{"compound": "GaAs:Hf (F-43m, [Hf] = 1.4×10²¹ cm⁻³, 6.25% of the Ga sublattice)", "system": "periodic dopants in charge state q = 0, undoped lattice parameters from r2SCAN, w/o SOC", "method": "HSE06 on r²SCAN geometries", "remark": "not checked against measurements", "E − E_VBM of the second-lowest minority-spin Hf d level in the conduction band, band average [eV]": 2.71, "E_min − E_VBM of the second-lowest minority-spin Hf d level in the conduction band [eV]": 2.55, "E_max of the second-lowest minority-spin Hf d level in the CB, referenced to the valence band maximum [eV]": 2.83, "occupation of the second-lowest resonant Hf d level in the conduction band, spin-minority channel [%]": 0.0, "Hf share of the second-lowest minority-spin Hf d level in the conduction band [%]": 42}